Computed values

## RP Sr3Hf2O7, unstressed
DFT-LDA results
remark: not checked against measurements
energy relative to 2 perovskite SrHfO3 + 1 rock-salt SrO: 110.0 meV per formula unit